Calculated properties

In experiments on MgSiO3 (ilmenite), the bulk modulus is 212 GPa (isothermal). Within GGA-PBEsol, MgSiO3 (space group Cm) is found to have an incompressibility of 83 GPa.
Ir₅In₃ (space group Cmmm) was studied in HSE06 hybrid DFT, where its incompressibility equals 234 GPa.
KRbReBr6 (space group F-43m) was studied in GGA-PBEsol (remark: not the ground state), where its incompressibility equals 14 GPa.
Mg₃Zn₃S₅Se (space group Cm) was studied in GGA-PBEsol, where its incompressibility equals 65 GPa.
Within MACE-MPA-0+D3(BJ) (machine-learned potential), Li₂SnS₂O (space group P1) is found to have an incompressibility of 42 GPa.
Within GGA-PBEsol, KIrS₂ (space group R3̄m) is found to have an incompressibility of 77 GPa.
MgTiZn₂ (space group Fm3̄m) was studied in PET-MAD-S 1.6 (machine-learned potential), where its incompressibility equals 77 GPa.
Within GGA-PBEsol, Ti₂PdN (space group P6₃/mmc) is found to have an incompressibility of 205 GPa.